At the DFT-LDA level, Zr4PtZn [C2/m] shows a lattice constant a of 11.16 Å, a lattice constant b of 3.301 Å, a lattice constant c of 6.487 Å, a density of 9.059 g/cm³, a mean distance to the nearest neighbour of 2.844 Å and a β of the conventional cell of 106.5 °.
At the WC level, ZnTe [F-43m] shows a calculated band gap of 0.97 eV. As measured, it has a band gap of 2.28 eV (cubic, 300 K, direct).
At the PET-MAD-S 1.6 (machine-learned potential) level, KMg₂AsS [I-4m2] shows a volume of 29.2 Å³/atom.
According to DFT (PBEsol), a (001)-oriented film of Ti₃O₅ (about 10 Å thick, with V for the outermost Ti) has a mean distance to the nearest neighbour of 1.867 Å, a height between the outermost atoms of 7.880 Å and a distance from a replaced site to the nearest atom of the rest of the film of 1.839 Å.
At the DFT (PBE) level, an orthorhombic PdSe₂(100) slab (6.3 Å film) shows a surface energy of 0.19 J/m2.
At the BLYP level, AuSb₂ [Pa-3] shows a density of states within about 0.4 eV of the Fermi level of 0.423 states/eV per atom.
According to DFT (PBE), Pb substituting for Li in NaLiTaNbO6 [R3] (1 in 4) (remark: doubtful) has a substitution energy of 3.27 eV.
At the MACE-MPA-0+D3(BJ) (machine-learned potential) level, Zn₅HgS₆ [Pm] shows a bulk modulus of 74 GPa.
According to GFN1-xTB (tight binding), CSi₃ [P3] has a volume of 15.9 Å³/atom.
At the MACE-MPA-0 (machine-learned potential) level, a neutral Ru vacancy defect in löllingite-type RuAs₂ (24-atom cell, Ru-rich) shows a defect formation energy of 2.60 eV.
At the SCAN level, a neutral Si vacancy defect in 2H-SiC [P6₃mc] (36-atom cell) shows a net spin moment of the cell of 2 μB and a largest spin moment on one atom of 0.365 μB.
According to DFT (r2SCAN), Lu₂Si₄TaNbO₁₆ [P-4m2] has a hole mass (harmonic mean over directions) of 2.463 m_e.
At the DFT (r2SCAN) level, an ordered In₀.₅Al₀.₅N(110) slab [I-42d] (10.0 Å film) shows a calculated band gap of 1.38 eV. Experiment gives In0.5Al0.5N (alloy, wurtzite, P63mc) an optical gap of 2.56 eV (film, sputtered on sapphire, degenerate n-type 10^20-10^21 cm-3, Burstein-Moss shifted).
At the DFT (PBEsol) level, TiVSi₄ [F222] shows a volume of 13.1 Å³/atom.
According to DFT (PBEsol), a neutral N vacancy defect (site 3 of 3) in ordered Sc₀.₆Ga₀.₄N [C2/m] (30-atom cell, from the pure elements) has a defect formation energy of 3.14 eV.
At the rev-vdW-DF2 level, HfTi₂N₃ [Immm] shows a density of states within about 0.4 eV of the Fermi level of 0.405 states/eV per atom.
At the DFT (PBE) level, CrAs [Pnma] shows a lattice constant a of 5.664 Å, a lattice constant b of 3.577 Å, a lattice constant c of 6.273 Å, a density of 6.634 g/cm³, a mean distance to the nearest neighbour of 2.473 Å and a shortest distance between two atoms of 2.473 Å. In the lab, it shows a = 3.49 Å (oP8, on the paper's own axes) and a density of 6.81 g/cm³ (B31 (MnP type)).
According to PBE+D3(BJ), Se₂S [P1] has a volume of 23.9 Å³/atom.
According to DFT-LDA, a sheet of BiSc3Se2Te3S (remark: doubtful) has an ionization energy of 6.02 eV.
At the PBE0@PBE level, a 2D sheet of ordered Hf₀.₅Zr₀.₅S₂ [C2/m] (3 layers) shows a calculated smallest direct gap of 2.633 eV.
At the DFT (PBEsol) level, a 2D sheet of MoSTe (remark: doubtful) shows an electron affinity of 4.75 eV.
According to LAK, CdInAlO₄ [Imma] has a calculated widest gap near the Fermi level of 2.252 eV and a calculated gap between filled and empty levels of 2.252 eV.
According to r2SCAN+rVV10, a 2D sheet of Bi₃Se₄ [R-3m] (2 layers) has a work function of 4.63 eV.
According to DFT-LDA, the (100) surface of TiW2 [C2/m] (7.8 Å film) has a work function of 3.96 eV.
At the PBEsol+D3(BJ) level, Ge substituting for Al (site 1 of 5) in InAl5N6 [P3m1] (20% Ge) (remark: doubtful) shows a net spin moment of the cell of 0.086 μB and a largest spin moment on one atom of 0.009 μB.
According to DFT (PBEsol), the (110) surface of HfTiC2 [P4/mmm] (11.2 Å film) has a mean distance to the nearest neighbour of 2.191 Å, a distance between the film's outermost nuclei of 9.072 Å and a shortest distance between two atoms of 2.080 Å.
At the HSE06@PBE level, a 2D sheet of As₂SSe₂ [Cm] (2 layers) shows a calculated smallest direct gap of 1.440 eV.
At the DFT (PBE) level, an ordered Sn₀.₅Si₀.₅O₂(010) slab [Cmmm] (6.5 Å film) shows a mean distance to the nearest neighbour of 1.866 Å, a distance between the film's outermost nuclei of 5.857 Å and a shortest distance between two atoms of 1.751 Å.
According to vdW-DF2, CaZnCd2O4 [P-42m] has a hole mass (harmonic mean over directions) of 0.856 m_e and an energy of mixing from ZnCd3O4 and Ca3ZnO4 in the P-43m structure of -19.73 meV/atom.
According to DFT (r2SCAN), Sc3In2GaN6 [P3m1] has a hole mass (harmonic mean over directions) of 0.624 m_e.
According to DFT (PBEsol), a TiNiSi₂(100) slab [Pmn2₁] (7.6 Å film) has a surface energy of 1.63 J/m2.
At the DFT (PBE) level, the (110) surface of Ge2N2O [Imm2] (8.8 Å film) shows an electron affinity of 5.12 eV.